DFT results

Within PET-OMat-S+D3(BJ) (machine-learned potential), monoclinic Au1 Br3 K1 in C2/m is found to have a formation energy from the elements of -1.05 eV atom⁻¹.
monoclinic Ir1 P1 Zr2 in P21/m was studied in GGA-PBEsol (remark: without LO-TO splitting), where its ω_max(Γ) equals 306 1/cm.
monoclinic La6 P1 Sb5 in C2/m was studied in GGA-PBEsol, where its DOS within ~0.4 eV of EF equals 0.226 states/eV per atom.
Within r²SCAN, a 2D form of rhombohedral CdCl2 (cadmium(II) chloride) in R-3m (5L) is found to have an E_vac − E_VBM of 8.30 eV.
Within r²SCAN, trigonal Ra1 S3 Sr2 (11-20) in P-3m1 (film thickness 8.7 Å) is found to have an E_vac − E_VBM of 4.17 eV.
A slab model of the (100) surface of Cu1 In2 Pd8 (thickness t ≈ 13 Å (ordered-cell indices), Sn substitution at the outermost In sites) was studied in HSE06 (remark: doubtful: this k-mesh is coarse for a metal), where its work function Φ equals 4.40 eV.
Within r²SCAN, Mg-site Cd in tetragonal Mg1 Ni4 P2 in P42/mnm (on 1 of 4 sublattice sites) is found to have a lattice parameter a of 7.005 angstrom, a cell parameter along the c axis of 3.464 angstrom, an average distance from the impurity site to the 14 nearest atoms of 2.864 angstrom and a volumetric strain based on volume per atom of 0.967 %.
Within rev-vdW-DF2, a 2D form of monoclinic Ga1 In1 S2 in Cm (1 monolayer) (remark: doubtful) is found to have an E_vac − E_VBM of 5.80 eV.
CsRbRuCl4Br2 in I-4m2 was studied in rMS-RPBEl, where its formation energy from the elements equals -1.12 eV atom⁻¹.
orthorhombic Ba3 Ge16 Ir4 in Fmmm was studied in r²SCAN, where its lattice parameter a equals 9.281 angstrom, its b lattice parameter equals 9.281 angstrom and its cell parameter along the c axis equals 22.32 angstrom.
Within BEEF-vdW, tetragonal Ta1 Zn4 Zr5 (110) in P4/mmm (film thickness 4.7 Å) (remark: doubtful: it includes the strain energy of another functional's geometry) is found to have a surface formation energy of 1.73 J m⁻².
Within r²SCAN, monoclinic Ag1 As4 Cu1 Na10 in P2/m is found to have an average volume per atom of 22.9 A^3/atom.